[Boltzmann equation in r2SCAN] Tl2GaGe2Si2BO12 (space group I-4), temperature: 100: isotropic average of the lattice thermal conductivity tensor at 100 K (Boltzmann transport, r2SCAN meta-GGA) = 0.97 W m-1 K-1, worst-direction phonon thermal conductivity k_ph at 100 K (Boltzmann transport, r2SCAN) = 0.88 W m-1 K-1, ratio of κ_L in the most conductive direction to that in the least conductive at 100 K (Boltzmann transport, r²SCAN) = 1.16, average phonon linewidth-to-frequency ratio at 100 K from the Boltzmann transport equation with r2SCAN = 1.52 %, relative coherence contribution to the lattice thermal conductivity at 100 K (BTE, r2SCAN) = 28.63 %